Computed values

With B3LYP-D4/C-PCM, we obtain for the second transition state in the aqueous oxidation of the Si-Si bond of Si(SiH3)3-SiH3 (a cluster model of silicon) by peracetic acid with HF (3 further explicit waters, etchant at 1 mol/L, its parts already together, multistep oxidation; at this point: Si-O forms, Si-Si breaks, O-O breaks and H transfer) a Si–Si(leaving group) distance of 2.429 Å, a magnitude of the imaginary vibrational frequency of 401 cm-1, a d(Si–O) of the forming bond of 2.623 Å and an angle between the incoming and leaving groups at the reaction center of 43 deg.

Calculations on the bond scission HCOOH(a) → COOH(a) + H(a) on Mo(321) with an ethylbenzene adlayer of 1.2 molecules/nm² (1.67 nm² cell, PhEt: ethylbenzene) with rev-vdW-DF2 yield a TS C···H distance (bond cleavage) of 1.40 Å, an imaginary frequency of the transition state (magnitude, rigid slab) of 453 cm-1, a net QTAIM charge on the adsorbate in the transition state of -0.96 e and a ZPE correction to the forward barrier of -0.13 eV.

Calculations on the HF + Ti(OH)3(OSiF3) reaction yielding SiF4 + Ti(OH)4 in water (1 mol dm⁻³ in pure water, undissociated forms, no explicit solvent) with ωB97M-V/SMD//B3LYP-D4 (remark: checked against only a few measurements; the continuum hydrates HF too weakly) yield a Gibbs free energy of reaction at 25 °C of 5.2 kJ/mol and a reaction energy (electronic, no ZPE or thermal corrections) of 15.6 kJ/mol.

With GGA-PBEsol, we obtain for a monolayer of AlGaSe3 adopting the α-In2Se3 structure, layer sequence Se–Ga–Se–Al–Se from top to bottom (vs. polar structure (tetrahedral metal below), oppositely polarized structure, lattice relaxed separately) (remark: not checked against measurements) an energy difference ΔE with respect to the polar phase of -391.78 meV per 5-atom cell.